TiRu2Ni (space group No. 123) by BEEF-vdW -> E_form -0.3 eV atom⁻¹
Zr4TaN4 (space group I4/m), +2% biaxial strain in the (001) plane by r²SCAN -> electronic DOS in a window of about ±0.2 eV centered on the Fermi energy 0.322 states/eV per atom, energy relative to the unstrained structure 17.61 meV atom⁻¹, average of the two in-plane principal stresses (tension taken as positive) 10.47 GPa
C2As2F12N2Te4 (space group No. 14), at 3 GPa by r2SCAN+D3(BJ) -> volume per atom 16 Å³ per atom
gittinsite (CaZrSi2O7) by optB86b-vdW (remark: doubtful: it includes the strain energy of another functional's geometry) -> E_form -3.3 eV atom⁻¹
Mn6FeGaO2 (space group No. 225) by revTPSS -> electronic DOS in a window of about ±0.2 eV centered on the Fermi energy 0.503 states/eV per atom, degree of spin polarisation around EF 13.03 %, max. atomic spin moment ms 3.177 μ_B
tantalum diselenide (space group No. 42), -2% isotropic strain within the (010) plane by r2SCAN+D3(BJ) -> longest Se–neighbour distance in the first coordination sphere 2.576 Å, strain component in the direction normal to (010) 0.483 %
Mn2Co3Au3 (space group No. 47) by MACE-MPA-0 (machine-learned potential) -> B0 148 GPa
CoNiAl2 (space group P4/mmm) by PBEsol+SOC -> electronic DOS in a window of about ±0.2 eV centered on the Fermi energy 0.548 states/eV per atom
indium monoselenide (space group No. 139) by GGA-PBEsol -> volume per atom 24 Å³ per atom
Mo2Co3Si4 (space group No. 44), +3.6% biaxial (001) strain at constant perpendicular cell length by r²SCAN (remark: doubtful) -> energy relative to the unstrained structure 47.10 meV atom⁻¹
Sb3Ga3N5As (space group No. 156), +0.5% isotropic strain within the (0001) plane by r2SCAN+D3(BJ) -> a-axis lattice constant 3.260 Å, lattice parameter c 22.87 Å, calculated density 5.675 g/cc, mean nearest-neighbour (NN) spacing 2.050 Å, shortest Sb–neighbor distance in the first coordination shell 2.140 Å, longest Sb–neighbour distance in the first coordination sphere 2.248 Å
VNiSi (space group No. 189) by rSCAN (remark: not the ground state; doubtful: it includes the strain energy of another functional's geometry) -> E_form -0.6 eV atom⁻¹
Fe2Co3PtNi2 (space group No. 65) by MS0 -> electronic DOS in a window of about ±0.2 eV centered on the Fermi energy 0.427 states/eV per atom, degree of spin polarisation around EF -31.72 %, max. atomic spin moment ms 2.988 μ_B
CdTiN2 (space group I-42d) by MACE-MPA-0 (machine-learned potential) -> B0 141 GPa
CuV3O8 (space group No. 12), +1% biaxial (010) strain at constant perpendicular cell length by r2SCAN+D3(BJ) (remark: doubtful: the result may have an error that comes from the set-up or the analysis) -> total magnetic moment per atom 0.2 μ_B/atom
VSnPtSe6 (space group No. 8), FM ordering by LDA (remark: doubtful: it includes the strain energy of another functional's geometry) -> E_form -0.4 eV atom⁻¹
ZnGaAsS (space group No. 160) by PET-MAD-S 1.6 (machine-learned potential) -> volume per atom 21 Å³ per atom
molybdenum disulfide (space group No. 205), at 2 GPa by PET-OMat-S (machine-learned potential) (remark: doubtful: it includes the strain energy of another functional's geometry) -> H − H(1T) 305.7 meV atom⁻¹
Ti2GeN (space group P63/mmc) by HSE -> calculated VBM–CBM gap 0.0 eV
lithium pertechnetate (space group No. 63) by HSE -> calculated lowest direct bandgap 4.801 eV, median optical excitation energy 8.508 eV
Nb2TaAu2 (space group No. 139) by r2SCAN+SOC -> electronic DOS in a window of about ±0.2 eV centered on the Fermi energy 0.660 states/eV per atom
Pb6SiSe8 (space group F-43m) by GGA-PBEsol -> volume per atom 38 Å³ per atom
Fe3NiS6 (space group No. 148) by LDA -> total magnetic moment per atom 0.2 μ_B/atom
CrIr7 (space group No. 225), +1.5% isotropic strain within the (111) plane by HSE -> volume per atom 14 Å³ per atom
TiNi5 (space group No. 12) by GAM -> electronic DOS in a window of about ±0.2 eV centered on the Fermi energy 1.055 states/eV per atom
Y3RhAgPdGa3 (space group No. 174) by HSE -> calculated VBM–CBM gap 0.0 eV
Ti2MoSe2Te4 (space group No. 156) by r2SCAN+rVV10 -> electronic DOS in a window of about ±0.2 eV centered on the Fermi energy 0.434 states/eV per atom
C13H6F3I2N (space group No. 19), at 6 GPa by rVV10 (remark: doubtful: the cell isn't fully relaxed) -> electron effective mass 3.13 m_e
Ca3Zn2Ga (space group No. 164) by GGA-PBEsol -> E_form -0.3 eV atom⁻¹
Sc2Hf2O7 (space group No. 227) by r²SCAN (remark: doubtful) -> E_form -3.7 eV atom⁻¹
Ca2TaZrO6 (space group R3) by r²SCAN -> volume per atom 13 Å³ per atom
Sr2PtCd (space group R3m) by r²SCAN -> volume per atom 36 Å³ per atom